[transition-state theory on r2SCAN+rVV10 (no better than guessing on published processes)] adsorbate-free Ru(0001) against model SiOCH (methylated a-SiO₂, 2.8 Si-bound CH₃ and 1.4 OH per square nanometre), initial uptake of bis(ethylcyclopentadienyl)ruthenium after the inhibitor benzotriazole (100 Pa; a full layer wherever it stays), P_prec = 10 Pa (remark: this method missed its lab check on sticking probabilities; first steps on ideal surfaces, not a film's selectivity; one patch of a glass that a learned potential made; the slab may have a lower form; this approach missed its lab check on selectivity; uptake on Ru(0001) may be too high; uptake on SiOCH may be too high): log10 of the ratio of the uptake rate on Ru(0001) to that on SiOCH at 250 °C = 18.6, log10 of the ratio of the uptake rate on Ru(0001) to that on SiOCH at 350 °C = 15.6